Within r²SCAN, N-doped amorphous Ga-Zn-O (one N_O, Ga:Zn = 1:1) (charge state -1, nitride ion, bond lengths N–Ga 1.89 Å and N–Zn 1.90, 1.93 and 1.94 Å) (remark: a learned potential made the glass) is found to have a harmonic frequency of the defect's highest localized mode with the host clamped of 717 1/cm and an atoms-in-molecules (AIM) charge on that nitrogen atom of -1.54 e.

Within r²SCAN, N on O's site in amorphous In-Ga oxide (In:Ga = 1:1) (charge -1, as a nitride ion, with N bonded to Ga at 1.87 Å, Ga at 1.88 Å, In at 2.15 Å, In at 2.36 Å) (remark: a learned potential made the glass) is found to have a harmonic frequency of the defect's highest localized mode with the host clamped of 701 1/cm and an atoms-in-molecules (AIM) charge on that nitrogen atom of -1.62 e.

Within r²SCAN, interstitial fluorine in amorphous InGaZnO4 quenched at 270 K/ps (defect charge -1, fluoride anion with In–F bonds of 2.12 Å and 2.21 Å) (remark: a learned potential made the glass) is found to have a harmonic frequency of the defect's highest localized mode with the host clamped of 410 1/cm and an atoms-in-molecules (AIM) charge on that fluorine atom of -0.80 e.

Cl-doped amorphous In-Ga-O (one Cl_O, In:Ga = 1:2) (charge -1, as a chloride ion, with two electrons trapped near it, with Cl bonded to Ga at 2.26 Å, In at 2.68 Å, In at 2.76 Å) was studied in r²SCAN (remark: a learned potential made the glass; in a larger cell the conduction band may take its electrons), where its harmonic frequency of the defect's highest localized mode with the host clamped equals 280 1/cm and its atoms-in-molecules (AIM) charge on that chlorine atom equals -0.66 e.